MoS2, sheet, two layers, turned 180°, S over S | WC | ionization energy 5.73 eV
MoSe4W [P-6m2, hexagonal] | LDA | formation energy -0.67 eV per atom
α-SeSn [Pnma, orthorhombic] | r2SCAN | calculated band gap 0.83 eV; vs measured: band gap 0.9 eV (approximate)
InSbSe2Te, sheet, two layers, parallel, Te over Se | HSE06 | calculated smallest direct gap 0.673 eV
S4SnTi [P3m1, trigonal] | PBE+D3(BJ) | electron effective mass 0.77 electron masses
Fe2NiPt [P4/mmm, tetragonal], 1/1 SL | LDA (VWN) | magnetic moment 1.62 μB per atom
S2W, two-dimensional crystal, bilayer, 180° twist, S above a hollow site | HSEsol | calculated band gap 2.01 eV
MoS2Se2V [P3m1, trigonal] | LDA | density of states within about 0.4 eV of the Fermi level 0.402 states/eV per atom | spin polarisation near the Fermi level -6.45 % | largest spin moment on one atom 0.319 μB
AlCoCuMn [P4mm, tetragonal] | PBE (remark: not the ground state) | formation energy -0.16 eV per atom
NbSiC2 [P63mc] | rSCAN | density of states within about 0.4 eV of the Fermi level 0.375 states/eV per atom
GeSb2Te4, two-dimensional crystal, bilayer, 0° twist, Te atop Te | HSEsol (remark: doubtful: the step to a band edge, which was taken from another method's bands, may not hold here) | calculated band gap 0.00 eV
FeGaO6Sb2 [R3, rhombohedral] | PBE+rVV10L+U (remark: not the ground state) | largest spin moment on one atom 4.259 μB